DFT results

According to MS1, Al2AsSb [R-3m] has a density of states within about 0.4 eV of the Fermi energy of 0.340 states/eV per atom.